Simulation summary

1. Mn3Fe2V(PO4)6 (#1): r2SCAN+U V magnetic moment 0.83 Bohr magnetons